hexagonal GeN2Zr3 in P63/mmc, No. 194, substitutional hafnium impurity at the zirconium site (3-fold site), 1 of 18 replaced by DFT-PBEsol -> N(E) within ~0.4 eV of E_F 0.341 states/eV per atom
BaSnZnSb2 in Cc, neutral Ba vacancy, 30-atom cell by r2SCAN+SOC (remark: doubtful) -> N(E) within ~0.4 eV of E_F 0.203 states/eV per atom
rhombohedral Al9Mg5 in R-3m, No. 166, neutral aluminum-on-magnesium antisite (16-fold site), 56 atoms/cell by DFT-PBEsol -> N(E) within ~0.4 eV of E_F 0.413 states/eV per atom
Sc3Si2 in P4/mbm, neutral Si vacancy, 30-atom cell by DFT-r2SCAN -> N(E) within ~0.4 eV of E_F 0.846 states/eV per atom
monoclinic Bi2Sc3Se in C2/m, No. 12, substitutional phosphorus impurity at the selenium site, 1 of 6 replaced by DFT-HSE06 -> N(E) within ~0.4 eV of E_F 0.322 states/eV per atom
orthorhombic As3Ga4N in Amm2, No. 38, substitutional silicon impurity at the gallium site (next to 2 N), 1 of 16 replaced by optPBE-vdW -> N(E) within ~0.4 eV of E_F 0.112 states/eV per atom
cubic Rh7Ru in Fm-3m, No. 225, neutral rhodium vacancy (next to 12 Rh), 32 atoms/cell by DFT-PBEsol -> N(E) within ~0.4 eV of E_F 1.315 states/eV per atom
orthorhombic Cu2Pd5Sb in Fmmm, No. 69, substitutional nickel impurity at the copper site, 1 of 8 replaced by DFT-r2SCAN -> N(E) within ~0.4 eV of E_F 0.505 states/eV per atom, spin polarisation in the vicinity of the Fermi level -12.06 %, total spin magnetic moment of the cell 1.629 μB, largest atomic spin magnetic moment 1.198 μB
orthorhombic C2TiW in Pmm2, No. 25, neutral tungsten vacancy, 32 atoms/cell by DFT-HSE06 -> N(E) within ~0.4 eV of E_F 0.430 states/eV per atom
monoclinic Sb5SeY6 in C2/m, No. 12, substitutional silicon impurity at the antimony site (site 2 of 3), 1 of 15 replaced by DFT-r2SCAN -> N(E) within ~0.4 eV of E_F 0.173 states/eV per atom
FeB-type HfSi, neutral silicon self-interstitial, 32 atoms/cell by optB88-vdW -> N(E) within ~0.4 eV of E_F 0.329 states/eV per atom
triclinic Al5CdCoNi2Pt3 in P1, No. 1, long dopant–dopant distance by TASK (remark: not the ground state) -> N(E) within ~0.4 eV of E_F 0.317 states/eV per atom, spin polarisation in the vicinity of the Fermi level -10.20 %, total spin magnetic moment of the cell 3.235 μB, largest atomic spin magnetic moment 1.629 μB